Calculated properties

PET-OMat-S (machine-learned potential) predicts that tetragonal Nb-Ru-Pt compound NbRu2Pt [P4/mmm] (+2.25% shear deformation between [100] and [001]) (remark: without LO-TO splitting) has a top zone-centre optical mode of 203 cm^-1.